First-principles data

* GeSiO4 (Cmmm), (010) surface, 6.1 Å film: optB88-vdW electron affinity 5.77 eV